[PBE] O2Si (C2/c, #15), ε_biax = -2.25% in the (001) plane, all other strains zero (remark: doubtful): hole mass (harmonic mean over directions) = 2.748 m_e
[PBE] AsFeMn (P4/nmm, #129), (001) in-plane biaxial strain of +1%: net magnetic moment = 0.00 μB/atom
[PW91] PdNi6In5 (Imm2): density of states within about 0.4 eV of the Fermi level = 0.591 states/eV per atom
[LAK] BaHfO6SrTi (F-43m, #216): hole mass (harmonic mean over directions) = 1.258 m_e